Simulation summary

AlRu3Ti3NaTe (#119)
functional: r²SCAN
ρ_calc: 6.49 g/cm^3
decomposition energy (negative if stable): 71 meV atom⁻¹
cohesive energy: 5.25 eV per atom
density of states at the Fermi level: 0.28 per eV per atom

Ba3PdP8F48(001) slab (#38)
functional: r2SCAN+rVV10
specific surface energy: 0.12 J m⁻²

YMg3N3 (P-31m)
functional: HSE06
calculated Eg (direct): 3.04 eV
calculated energy gap including spin-orbit interaction: 2.78 eV

MgLiSiS (#166)
functional: r²SCAN
ρ_calc: 1.93 g/cm^3
decomposition energy (negative if stable): 167 meV atom⁻¹
cohesive energy: 3.58 eV per atom

potassium gallium oxide (KGaO2) (#122)
functional: HSE06
ΔEf: -1.91 eV per atom

Hf8O15F2 (#2)
functional: r²SCAN
volume: 11.5 Å^3/atom

Ni-Ir-Zn compound Ni3Ir4Zn (#187)
functional: r²SCAN
calculated E_gap: 0.00 eV

Cu2NiGe (Pmmn)
functional: LDA
ΔEf: -0.13 eV per atom

palladium aluminum silicide (Pd8AlSi3) (#221)
functional: r²SCAN
ΔEf: -0.65 eV per atom

magnesium vanadium boride (Mg2V5B12) (#166)
functional: PBEsol
volume: 8.6 Å^3/atom

ZrTa2SnC2 (R-3m)
functional: r²SCAN
equilibrium crystal shape (ECS) elongation: 1
Wulff shape flatness: 2.54
surface area fraction of the dominant form on the equilibrium crystal shape: 52 %
average surface energy of the equilibrium crystal shape: 1.02 J m⁻²
formation energy of a 5 nm nanoparticle: -0.499 eV per atom
Wadell sphericity of the Wulff polyhedron: 0.74

Pb2UO5 (Immm)
functional: HSE06+D3
ΔEf: -2.15 eV per atom

Ca-Au-Al compound CaAu3Al7 (#167)
functional: r²SCAN
magnetic moment: 0.00 μB/atom

Mg3Si2Te6 (#163)
functional: r2SCAN+rVV10
ρ_calc: 4.70 g/cm^3
decomposition energy (negative if stable): -12 meV atom⁻¹
cohesive energy: 3.35 eV per atom

Nb4AlC2 (Cmcm)
functional: r²SCAN
ΔEf: -0.55 eV per atom

Ta5AuBiAg5Cs12Te20Se4 (#5)
functional: r²SCAN
volume: 41.7 Å^3/atom

CuMgSi2O6 (P21/c), (110) surface
functional: r²SCAN
ionisation energy: 6.70 eV

Cd2As2Te (P2221)
functional: a fit to the RPA's screening (on r2SCAN's bands)
screening wavenumber: 1.13 Å⁻¹

zirconium aluminum nitride (Zr6Al4N3) (#63)
functional: r²SCAN
modulus of elasticity in shear: 97 GPa
elastic modulus (E): 240 GPa

AgSn2Te3 (P4/mmm)
functional: r2SCAN+rVV10, harmonic
lowest Γ-point optical phonon frequency (r2SCAN, negative if imaginary): 22 1/cm
r2SCAN wavenumber of the highest optical mode at Γ excluding the non-analytical term: 130 1/cm
lowest cell-doubling phonon frequency (r2SCAN, negative if imaginary): -36 1/cm
most negative vibrational frequency with the r2SCAN meta-GGA (0 if all frequencies are real): -36 1/cm
r²SCAN maximum phonon frequency ω_max: 139 1/cm

Pt-Cu compound Pt5Cu (#139), (116) surface
functional: PBEsol
specific surface energy: 1.82 J m⁻²

Cu2InGaO4 (P-3m1), N on O's site
functional: r2SCAN, against HSE06's band edges
ionization energy of the deepest defect level, measured from the nearer band edge: 0.56 eV
acceptor level above the VBM: 0.56 eV
classical energy barrier to non-radiative capture at the defect: 1.63 eV
acceptor-related photoluminescence band maximum ħω_max: 1.12 eV

SrTi3O7 (Cm), interstitial H
functional: derived from the study of a defect (r2SCAN, against HSE06's band edges), and from the study of self-trapping (r2SCAN, with the carrier's self-interaction removed)
hole-to-proton replacement energy: -1.86 eV

lanthanum nickel antimonide (LaNiSb) (#194), (11-24) surface, ISPIN = 1
functional: r²SCAN
specific surface energy: 0.92 J m⁻²

Ta-Nb-Re compound TaNb2Re3 (#65), (100) surface
functional: r²SCAN
specific surface energy: 3.17 J m⁻²

beta′-MoO3 (P21/c)
functional: r²SCAN
ρ_calc: 4.46 g/cm^3
decomposition energy (negative if stable): -33 meV atom⁻¹
cohesive energy: 5.61 eV per atom
measured: MoO3 (orthorhombic, Pnma): density = 4.69 g/cm³, cohesive energy = 2136 kJ/mol (atomization energy at 0 K)

cesium copper gallium arsenide (Cs2CuGaAs2) (#84)
functional: r2SCAN+rVV10
ΔEf: -0.48 eV per atom

thallium copper sulfide (TlCu5S3) (#63)
functional: HSE06
calculated E_gap: 0.53 eV

Ca2Ta2O7 (P21), interstitial H
functional: r2SCAN, against HSE06's band edges
donor ionisation energy (EC − ED): 0.81 eV
acceptor level above the VBM: 4.10 eV
ionization energy of the deepest defect level, measured from the nearer band edge: 0.81 eV
H⁺ interstitial formation energy at the top of the valence band (chemical potential from H2 gas): -2.43 eV

C54 TiSi2 (#70)
functional: HSE06
calculated E_gap: 0.00 eV
measured: band gap = 0 eV (face-centred orthorhombic, a metal, no gap)

rubidium scandium oxide (RbScO2) (#194)
functional: DD-r2SCANH with spin-orbit coupling
calculated E_gap: 6.32 eV

rhodium platinum silicide (RhPt2Si6) (#71)
functional: r²SCAN
volume: 15.6 Å^3/atom